ZrCd in P4/mmm by DFT (r2SCAN) -> average volume per atom 22.0 Å^3/atom